First-principles data

* bismuth telluride Bi$_{2}$Te$_{3}$ in R$\bar{3}$m, No. 166: optB86b-vdW (remark: doubtful: the gap is so narrow that the bands may be inverted) m$_{h}$* (harmonic average over directions) 0.057 m_e; vs experiment: hole mass 0.21 m_e (300 K)
* cadmium tin sulfide CdSnS$_{2}$ in R3m, No. 160: LDA m$_{h}$* (harmonic average over directions) 0.402 m_e, Voigt–Reuss–Hill shear modulus 11.94 GPa, polycrystalline Young's modulus (Hill) 31.82 GPa, C$_{11}$ 56.07 GPa, C$_{12}$ 26.70 GPa
* barium aluminum hafnium oxide BaAl$_{2}$HfO$_{6}$ in P4/mmm, No. 123: revPBE (remark: doubtful) m$_{h}$* (harmonic average over directions) 1.899 m_e
* SnHfSSe$_{3}$ in P3m1, No. 156: LDA m$_{h}$* (harmonic average over directions) 0.564 m_e
* K$_{4}$HF$_{3}$ in P4/mmm, No. 123: PBEsol m$_{h}$* (harmonic average over directions) 1.465 m_e, Voigt–Reuss–Hill shear modulus 16.28 GPa, polycrystalline Young's modulus (Hill) 40.80 GPa, C$_{11}$ 48.53 GPa, C$_{12}$ 22.98 GPa
* TaLaN$_{2}$O in Fmmm, No. 69, +2% strain along the [010] axis, no transverse cell relaxation: r2SCAN (remark: doubtful) m$_{h}$* (harmonic average over directions) 2.025 m_e
* wurtzite AlN in P63mc: r2SCAN+D4 m$_{h}$* (harmonic average over directions) 0.684 m_e
* ordered Mo$_{0.25}$W$_{0.75}$S$_{1.5}$Se$_{0.5}$ in Cm, No. 8, +0.8% strain applied along the [001] axis: GFN1-xTB (tight binding) m$_{h}$* (harmonic average over directions) 1.243 m_e